NaAgSe (sodium silver selenide) [F4̄3m, cubic] | GGA-PBEsol | polycrystalline longitudinal sound velocity 3.634 km s⁻¹ | transverse elastic wave velocity in the polycrystal 1.862 km s⁻¹ | elastic Debye temperature θD 221.4 K
AlInGaBSbAs3 [Pm] | PET-MAD-S 1.6 (machine-learned potential) | polycrystalline longitudinal sound velocity 4.889 km s⁻¹ | transverse elastic wave velocity in the polycrystal 2.830 km s⁻¹ | elastic Debye temperature θD 329.3 K
TaNb5C3 [Cm] | GGA-PBEsol | polycrystalline longitudinal sound velocity 6.921 km s⁻¹ | transverse elastic wave velocity in the polycrystal 3.816 km s⁻¹ | elastic Debye temperature θD 528.9 K
Sc₃InO (scandium indium oxide) [Pm3̄m, cubic] | PET-OMAD-S (machine-learned potential) | polycrystalline longitudinal sound velocity 5.889 km s⁻¹ | transverse elastic wave velocity in the polycrystal 3.401 km s⁻¹ | elastic Debye temperature θD 437.8 K